DFT results

tungstenite (WS₂) (No. 194), neutral interstitial S, 24-atom cell, W-rich
functional: rev-vdW-DF2
energy of formation: 4.27 eV

NbWS₃Se (No. 156), neutral S vacancy (site 2 of 3), 24-atom cell, from the pure elements
functional: r2SCAN
remark: doubtful: it includes the strain energy of another functional's geometry
energy of formation: 3.50 eV

yttrium scandium aluminum nitride YSc₂AlN₄ (No. 160), neutral N vacancy (next to 3 Sc and 3 Y), 32-atom cell, from the pure elements
functional: MACE-MPA-0 (machine-learned potential)
energy of formation: 3.39 eV

Mo₄SSeTe₆ (No. 156), neutral Mo vacancy (site 2 of 4), 36-atom cell, from the pure elements
functional: rev-vdW-DF2
energy of formation: 3.16 eV

GeBi₂Te₄, neutral antisite Te on the Bi sublattice in a sheet, under +1% of biaxial strain in its plane, 28-atom cell, from the pure elements
functional: PBEsol
energy of formation: 1.32 eV

Mg₂CdPI₂Cl (No. 123), neutral antisite Cd on the P sublattice, 28-atom cell, from the pure elements
functional: MACE-MPA-0 (machine-learned potential)
energy of formation: 0.60 eV

LuCu5 (F-43m), neutral Cu-on-Lu antisite, 24-atom cell, Lu-rich
functional: PBE
energy of formation: 2.45 eV

Cu₂CdSiSe₄ (No. 82), neutral Cu vacancy (site 2 of 2), 32-atom cell, from the pure elements
functional: PBE
energy of formation: 0.33 eV

ordered Sn₀.₃₇₅Si₀.₁₂₅Ge₀.₅ (No. 8), neutral O interstitial, under -0.5% of biaxial strain in the (11-20) plane (on the ordered crystal's own axes), 32-atom cell, from the pure elements
functional: PBE
energy of formation: -2.37 eV

fluorite-type CoSi₂ (No. 225), neutral antisite Si on the Co sublattice, 24-atom cell, Si-rich
functional: TPSS
remark: doubtful: it includes the strain energy of another functional's geometry
energy of formation: 1.08 eV

Mg-Cu compound Mg₃Cu₅ (No. 21), neutral Cu vacancy (site 2 of 4), 32-atom cell, Mg-rich
functional: PET-OMAD-S (machine-learned potential)
energy of formation: 0.65 eV

CuAu-type In₀.₅Ga₀.₅As, neutral As vacancy, under +1.5% of biaxial strain in the (001) plane, 32-atom cell, from the pure elements
functional: PET-OMAD-S (machine-learned potential)
energy of formation: 2.39 eV

orthorhombic SiSe₂, neutral Se vacancy, under +1.5% of biaxial strain in the (100) plane, 36-atom cell, Se-rich
functional: PBEsol+D3(BJ)
remark: doubtful: it includes the strain energy of another functional's geometry
energy of formation: 2.29 eV

rhombohedral BaTiO₃, neutral Ti vacancy, under +1.2% of biaxial strain in the (0001) plane, 35-atom cell, from the pure elements
functional: PBE
energy of formation: 13.52 eV

Au-Ag compound AuAg₃ (No. 65), neutral N interstitial, 32-atom cell, Au-rich
functional: AM05
remark: doubtful: it includes the strain energy of another functional's geometry
energy of formation: 3.75 eV

rock-salt SrO (Fm-3m), neutral Sr interstitial, 32-atom cell, Sr-rich
functional: PET-OMat-S (machine-learned potential)
energy of formation: 6.72 eV